{"formula": "Ir(hfac)(CO)2 adsorbed on Ir(211) precovered with 7.7 NH per nm²", "case": "1.82 nm² cell, hfac: hexafluoroacetylacetonate", "xc": "r²SCAN+rVV10//rev-vdW-DF2", "remark": "the same calculation in rev-vdW-DF2 missed its lab check on clean surfaces; an adsorbed state may be short-lived; it may split as it lands; it binds differently on the clean surface", "change in adsorption energy relative to the clean surface (positive = weaker binding) [eV]": 2.86}
{"formula": "HCl/Ge(100) at a coverage of 6.3 HCl per nm², starting from the clean p(2×2) buckled-dimer surface", "case": "1.28 nm² cell", "xc": "r²SCAN+rVV10", "remark": "a rebuilt layer, which a real surface needn't reach; this method missed its lab check on level shifts", "HOMO level of the slab's upper half relative to vacuum [eV]": -6.11, "LUMO energy of the top half of the slab with respect to the vacuum level [eV]": -4.58}
{"formula": "reaction Mo((CH3)3CN)2(N(CH3)2)2* → Mo((CH3)3CN)2(N(CH3)2)* + N(CH3)2* on Si-terminated Mo3Si(110)", "xc": "rev-vdW-DF2", "remark": "this method missed its lab check; the barrier may be far too high, as the path may not begin at the reactant's lowest pose", "activation barrier relative to the adsorbed reactant [eV]": 0.85}
{"formula": "SiH2Cl2 adsorbed on Si-terminated NbSi2(10-12) precovered with 6.5 Br per nm²", "case": "1.53 nm² cell", "xc": "rev-vdW-DF2", "remark": "this method missed its lab check on clean surfaces; the surface itself rearranges; an adsorbed state may be short-lived", "Ead (negative = bound) [eV]": -0.34}
{"formula": "clean monoclinic HfO2(001) substrate after Mo(CO)6 adsorption", "case": "coverage 0.95 per nm², intact", "xc": "ωB97M-V//r²SCAN+rVV10", "remark": "not checked against measurements; the surface is metastable, as it has a lower form; a bond of the surface opens", "energy of adsorption, negative when adsorption is favorable [eV]": -2.15}
{"formula": "amorphous 1:4:1 indium-gallium-zinc oxide", "case": "O atom (bonded to 1 In, 1 Ga and 2 Zn; 3.60 Å from the defect) at an O vacancy with one H 3.1 Å away (charge -1; as H on metal; the missing O was bonded to 3 Ga; the metals nearest to the vacant site are Ga at 1.6 Å, Ga at 2.3 Å, Ga at 2.6 Å, Ga at 3.0 Å and Zn at 3.2 Å)", "xc": "r2SCAN", "remark": "not checked against measurements; a learned potential made the glass; it may ionize in a larger cell; metals trap two of the electrons, and in HSE06 such forms are almost never as stable as charge +1; includes a lasting rearrangement of the glass; without the cell's charged background, about 0.2 eV higher per unit of positive charge; with the core hole its sign may differ", "initial-state contribution to the O 1s binding energy shift from the average over O atoms in the defect-free film [eV]": -0.26, "O 1s binding energy shift without final-state effects, relative to the same atom in the absence of the defect [eV]": -0.46}
{"formula": "a single Mo adatom at a close-packed step of Ag(100)", "xc": "transition-state theory on r²SCAN+rVV10", "remark": "this method missed its lab check on barriers; the adatom is metastable, as it's lower once it enters or rearranges the surface", "adatom jump rate per path on the terrace at 25 °C [s⁻¹]": 70000, "adatom jump rate per path on the terrace at 100 °C [s⁻¹]": 2.3e+06, "adatom jump rate per path on the terrace at 250 °C [s⁻¹]": 1.3e+08, "adatom jump rate per path on the terrace at 400 °C [s⁻¹]": 1.2e+09}
{"formula": "isolated In adatom on H-covered Ru(0001) (1 ML H, fcc sites)", "xc": "r²SCAN+rVV10", "nearest-neighbor H distance at the saddle point of the minimum-barrier hop [angstrom]": 2.35, "saddle-point height over the outermost atom of the clean surface, lowest-energy hopping path [angstrom]": 1.83, "atoms-in-molecules (AIM) charge at the saddle point of the minimum-barrier hop [e]": 0.57, "adatom spin moment magnitude (Hirshfeld) at the lowest-barrier hopping saddle point [μB]": 0.00}
{"formula": "hydroxylated m-ZrO2(-111) at a bridging OH coverage of 4.5 nm⁻²", "case": "Si atom (bonded to H and 3 N) of intact adsorbed SiH(NMe2)3, coverage 0.75 per nm²", "xc": "r²SCAN ΔSCF on r²SCAN+rVV10 geometries", "remark": "its lab check passed, but had no case like this; a bond of the surface opens", "Si 2p3/2 binding energy (referenced to the vacuum level of the adsorbate-free surface, calibrated to one measured line) [eV]": 106.43}
{"formula": "gas-phase reaction TiCl4(C5H5N) → TiCl3(C5H5N) + Cl", "case": "py: pyridine", "xc": "PBE0-D3(BJ)//ωB97X-D3(BJ)", "remark": "not checked against measurements", "ΔE_diss(0 K) [eV]": 3.01}
{"formula": "Al3 Sc1", "sg": "Pm-3m, #221", "case": "Si randomly substituted for Al, 5.8 per 100 lattice sites, or 8% of the Al sites, atoms at rest, averaged over directions", "xc": "PBEsol + Kubo-Greenwood", "electrical resistivity in the T → 0 limit [μΩ·cm]": 12.0, "ratio of residual resistivity ρ0 to defect content [μΩ cm per % of sites]": 2.1}
{"formula": "pristine NiAl(110)", "case": "ordered monolayer of the carboxylic acid C13H10O2 (R-COOH → RCOO* + ½ H2, R = biphenyl-4-yl)", "xc": "r²SCAN+rVV10 on rev-vdW-DF2 geometries", "remark": "this kind of calculation missed its lab check", "more stable of the coverages 3.46 and 4.33 by energy per molecule [molecules/nm²]": 4.33}